Simulation summary

a parallel bilayer of WS2 on MoS2 midway between AbA BcB and AbA CaC stacking, sites lettered from the bottom, anions in capitals, strained to a common lattice, doped by two symmetric gates, carriers at 300 K, atoms held fixed / rev-vdW-DF2 with spin-orbit coupling (remark: not checked against measurements) / ΔFel relative to AbA BcB stacking (ne = 3×10¹³ cm⁻²) 15.43 meV per unit cell
parallel-stacked bilayer MoS2 at the midpoint of the sliding path from AbA BcB to AbA CaC, sites lettered from the bottom, anions in capitals, doped by two symmetric gates, carriers at 300 K, atoms held fixed / rev-vdW-DF2 (remark: not checked against measurements) / ΔFel relative to AbA BcB stacking (ne = 3×10¹³ cm⁻²) 16.14 meV per unit cell
parallel-stacked bilayer WSe2 at the midpoint of the sliding path from AbA BcB to AbA CaC, sites lettered from the bottom, anions in capitals, doped by two symmetric gates, carriers at 300 K, atoms held fixed / rev-vdW-DF2 with spin-orbit coupling (remark: not checked against measurements) / ΔFel relative to AbA BcB stacking (ne = 3×10¹³ cm⁻²) 16.31 meV per unit cell
bilayer of MoSSe (Se-Mo-S from the bottom) on MoSSe (S-Mo-Se from the bottom) midway between AbA BcB and AbA CaC stacking, sites lettered from the bottom, anions in capitals, doped by two symmetric gates, carriers at 300 K, atoms held fixed / DFT (LDA) (remark: not checked against measurements) / ΔFel relative to AbA BcB stacking (ne = 3×10¹³ cm⁻²) 17.29 meV per unit cell
parallel-stacked bilayer MoSe2 at the midpoint of the sliding path from AbA BcB to AbA CaC, sites lettered from the bottom, anions in capitals, doped by two symmetric gates, carriers at 300 K, atoms held fixed / rev-vdW-DF2 (remark: not checked against measurements) / ΔFel relative to AbA BcB stacking (ne = 3×10¹³ cm⁻²) 17.30 meV per unit cell